Simulation summary

According to HSE06, H-containing C_Si complex near the SiO₂/4H-SiC(112̄0) interface (d = 6.8 Å into 4H-SiC from interface 1) (remark: one site in one model; shallow levels aren't counted) has a favoured charge state with the Fermi energy at the 4H-SiC VBM of 1 e and a q at E_F = E_CBM (4H-SiC) of -1 e.